Calculated properties

Crystal, Symmetry, System, Theory, Remark, Isotropic component of the aluminum-27 hyperfine interaction [MHz], ²⁷Al dipolar hyperfine coupling b (A∥ = a_iso + 2b) [MHz]
aluminum nitride, -, "lithium–hafnium defect pair (Li_Al–Hf_Al), charge +1, spin 1, about Cs symmetry, nucleus: Al with 4 N at 1.87 to 1.91 Å, 1.91 Å from the atom with the most spin, mean of 2 alike", PBEsol on HSE06 geometries, the isotropic part lacks core polarization, -9.87, 0.60
alpha-Al2O3, R-3c, "Sc on Al's site, charge +1, spin 1/2, about C1 symmetry, nucleus: Al with 6 O at 1.82 to 1.99 Å, 1.86 Å from the atom with the most spin", PBEsol on HSE06 geometries, the isotropic part lacks core polarization, -15.0, 0.36